Calculated properties

According to HSE06+D3, sulfurous oxychloride (SOCl2) [#14] has a calculated bandgap energy of 5.12 eV. According to HSE06 hybrid DFT, Al4GeO8 [#115] has a modulus of elasticity (HSE06) of 322 GPa, a shear modulus (HSE06) of 130 GPa and a volumetric elastic modulus of 206 GPa. According to LAK, Cs2RbK6P3 [P-3m1] has a calculated lowest direct bandgap of 0.77 eV and a calculated band gap with SOC of 0.63 eV. According to a learned potential, on a structure that the potential relaxed and DFT didn't, GeAs2S [#59] has a MLIP-relaxed volume (no DFT relaxation) of 21.53 Å^3/atom, a formation energy from a machine-learning potential on its own relaxed structure without DFT relaxation of -0.173 eV/atom and a ΔE_MLIP vs. competing phases (MLIP-relaxed, not DFT-relaxed) of 24 meV per atom. According to r²SCAN+rVV10, Cs3RbPb2Sn2 [Cc] has a calculated bandgap energy of 0.97 eV. At the r2SCAN meta-GGA level, CaMn4C3 [P4/mmm] shows a cell volume per atom of 11.4 Å^3/atom. At the r2SCAN meta-GGA level, Cr4GaGeC2 [#194] shows a formation energy of -0.06 eV/atom. According to r2SCAN meta-GGA, BaZnSb2O5 [#120] has a formation energy of -1.83 eV/atom. According to r²SCAN+rVV10, AgMnVSe4 [Imma] has a formation energy of -0.67 eV/atom. At the HSE06 hybrid DFT level, AlTiTaO6 (aluminum titanium tantalum oxide) [#150] shows a formation energy of -3.09 eV/atom. According to r2SCAN meta-GGA, the (101) surface of CsLiF2 [I4/mcm] (remark: perhaps lowered by a distortion) has a specific surface energy of 0.26 J m-2. At the r²SCAN+DMFT at 600 K level, CsFeMoO5 (cesium iron molybdenum oxide) [#4] (double counting: following, kelvin: 600) shows a relative DMFT spectral weight of the magnetic ions at the poorer gap edge (taken as 0 for no gap or a gap set by a wide band) of 4 %.